DFT-PBE gives NdAsS (#62) an enthalpy of formation of -1.6 eV/atom.